diamond cubic elemental tin | SevenNet-l3i5 (machine-learned potential) | Voigt–Reuss–Hill shear modulus: 5.95 GPa | isotropic Young's modulus in the Voigt–Reuss–Hill (VRH) scheme: 16.63 GPa | elastic constant C11: 34.68 GPa | elastic constant C12: 22.81 GPa | elastic constant C44: 5.97 GPa [lab value: C11 = 69 GPa (semiconducting form), C12 = 29.3 GPa (gray tin, 300 K), C44 = 36.2 GPa (gray tin, 300 K); Sn (I41/amd): Young's modulus = 54.3 GPa (polycrystal, 291 K, cast, static or longitudinal vibrations); Sn (tetragonal, I41/amd): shear modulus = 20.4 GPa (polycrystal)]